{"formula": "Ga migration along Si⁴⁺-O-Si⁴⁺ in amorphous SiO2 containing an oxygen vacancy (across site 47, Si-O-Si angle 167°)", "xc": "HSE06 (VASP, on relaxed structures, arrangements: 3, force limit: 0.02, spin orbit: False)", "energy difference for the hop (final minus initial) [eV]": -0.650}
{"formula": "a Σ7(123) grain boundary in Mo", "xc": "r²SCAN (our DFT code, on a learned potential's structure, mesh ang: 32)", "boundary energy γ [J/m²]": 2.11}
{"formula": "Si migration along O-Si⁴⁺-O in amorphous SiO2 under +1.5% strain (model E, around site 25, Si-O-Si angles 120° and 124°)", "xc": "HSE06 (CP2K, on relaxed structures, arrangements: 3)", "energy difference for the hop (final minus initial) [eV]": 0.530}
{"formula": "reaction in which AlF inserts into the bond between H3Si and NH2", "xc": "CCSD(T) (PySCF, basis: cc-pV(T+d)Z)", "E(TS) − E(separated reactants) for insertion [kJ mol⁻¹]": 70.88}
{"formula": "oxygen adsorbed on Au(111) with a subsurface Pd layer", "xc": "the mean of r²SCAN and BEEF-vdW", "ΔE_ads(O, θ = 1/4 ML) [eV]": -0.05, "ν_⊥(O) at 1/4 ML [1/cm]": 366, "energy of surface–subsurface layer interchange in the presence of chemisorbed O [eV atom⁻¹]": -0.32}
{"formula": "Se-doped a-Ti0.50Si0.50/Si contact (wide sample 3, dopant on Si site 6 in the film, next to 7 Ti + 2 Si)", "xc": "HSE06 (VASP, unrelaxed)", "segregation energy E_seg from the bulk [eV]": -1.42, "electron Schottky barrier shift Δφ_Bn [eV]": -0.001}
{"formula": "Σ13(320) boundary of Mo with O and S co-segregated to the spacious and compact substitutional sites, respectively", "xc": "LDA (SIESTA, on a learned potential's structure, single-ζ)", "grain boundary specific resistivity [fΩ m²]": 1.032}
{"formula": "silicon migration by the B–Si²⁺–O pathway (entry 25, boron in place of Si⁰, Si–Si = 2.35 Å, Si–O–Si = 134°) in model D of the interface between (110) silicon and SiO2", "xc": "HSE06 (VASP, on relaxed structures, arrangements: 3)", "energy difference for the hop (final minus initial) [eV]": 1.43}
{"formula": "substitutional P on Si site 3 (1 Ti, 2 Ge and 2 Si neighbors) in plane 2 of the amorphous Ti0.62(Si,Ge)0.38/Si0.5Ge0.5 interface (sample 2)", "xc": "r²SCAN (VASP, relaxed)", "segregation energy E_seg from the bulk [eV]": -0.65, "electron Schottky barrier shift Δφ_Bn [eV]": -0.170, "volume change on adding the dopant [Å³]": 6.84}
{"formula": "chemisorbed oxygen on Ir/Re(0001) capped with one monolayer of Re (+3% strain)", "xc": "the mean of r²SCAN and BEEF-vdW", "differential O chemisorption energy (1/2 → 1 ML) [eV]": -3.22, "energy of surface–subsurface layer interchange in the presence of chemisorbed O [eV atom⁻¹]": 0.51}
{"formula": "O on Zr(0001) exposed to 103 L O2 at 400 K", "xc": "r²SCAN (VASP)", "adsorption energy of the last O atoms added [eV]": -5.04, "mean ΔE_ads per adsorbed O atom [eV]": -6.03}
{"formula": "Ru(11-23) GB with S_Ru at the compressed site", "xc": "r²SCAN (CP2K, on a learned potential's structure, mesh ang: 28, transmission mesh ang: 130)", "grain boundary specific resistivity [fΩ m²]": 0.895}
{"formula": "P-doped W Σ3(112) grain boundary (interstitial site 1)", "xc": "r²SCAN (our DFT code, on a learned potential's structure, mesh ang: 28, transmission mesh ang: 130)", "grain boundary specific resistivity [fΩ m²]": 1.355}
{"formula": "a-Ti0.50Si0.50/Si (wide contact sample 1, dopant: B_Si, plane 3, site 1, NN: 4 Si)", "xc": "r²SCAN (our DFT code, unrelaxed)", "segregation energy E_seg from the bulk [eV]": -0.93, "electron Schottky barrier shift Δφ_Bn [eV]": 0.178}
{"formula": "a-Ti0.50Si0.50/Si (contact sample 8, dopant: In_Si, plane 5, site 3, NN: 4 Si)", "xc": "HSE06 (VASP, unrelaxed, k points: 4, spin orbit: False)", "segregation energy E_seg from the bulk [eV]": -0.41, "electron Schottky barrier shift Δφ_Bn [eV]": 1.183}
{"formula": "sample 6 of the Si/amorphous Ti0.50Si0.50 junction with Si replaced by Al at site 1 of the film (neighbour shell of 2 Ti and 4 Si)", "xc": "a tunnelling model on HSE06 + spin-orbit coupling", "log10 of the specific contact resistivity in Ω·cm²": -8.49}
{"formula": "W Σ19(116) GB with Cl_W at the loose site", "xc": "r²SCAN (our DFT code, on a learned potential's structure, coarse mesh)", "ΔE_seg per defect [eV]": -3.11}
{"formula": "chemisorbed oxygen on Pd/Pt(111) capped with one monolayer of Pt (+4% strain)", "xc": "the mean of r²SCAN and BEEF-vdW", "ΔE_ads(O, θ = 1/4 ML) [eV]": -1.56, "adsorption energy E_ads of the O added between 1/4 and 1/2 ML [eV]": -1.00, "differential O chemisorption energy (1/2 → 1 ML) [eV]": 0.06, "adsorbate-induced work function change at 1/4 ML [eV]": 0.07, "ν_⊥(O) at 1/4 ML [1/cm]": 365, "energy of surface–subsurface layer interchange in the presence of chemisorbed O [eV atom⁻¹]": -0.012}
{"formula": "Ru(10-12) GB with O_i at site 1", "xc": "r2SCAN", "ΔE_seg per defect [eV]": -2.07, "boundary energy γ [J/m²]": -0.93, "excess volume per unit area [Å]": 0.511, "grain boundary specific resistivity [fΩ m²]": 0.749}
{"formula": "fluorine diffusion along the Si²⁺-O-Si³⁺ bridge (site 11, bond angle 135°) in model C of the Si(110)/SiO2 interface carrying a net charge of -1", "xc": "PET-MAD (a learned potential)", "migration energy [eV]": 1.88}
{"formula": "H2(H3C)Si-OCH3", "xc": "CCSD(T) at the basis limit", "reaction energy ΔE with a single F atom [eV]": -1.727}
{"formula": "B hopping along Si²⁺-O-Si⁴⁺ at a Si(001)/SiO2 interface, model A (across 19: Si-O-Si 144°) at -1.2% strain", "xc": "HSE06 (VASP, on a learned potential's structure, mesh: 2)", "energy difference for the hop (final minus initial) [eV]": 0.250}
{"formula": "a-Pt0.50Si0.50/Si (contact sample 1, dopant: Sb_Si, plane 2, site 1, NN: 4 Si)", "xc": "r²SCAN (VASP, unrelaxed, k points: 2, spin orbit: False)", "segregation energy E_seg from the bulk [eV]": -0.65, "electron Schottky barrier shift Δφ_Bn [eV]": -0.565}
{"formula": "Σ = 11 (332) boundary in tungsten with Si replacing the host atom at its most spacious site plus interstitials B at position 2 and N at position 3", "xc": "LDA (CP2K, on a learned potential's structure, grid ry: 600, mesh ang: 28, transmission mesh ang: 130)", "grain boundary specific resistivity [fΩ m²]": 2.023}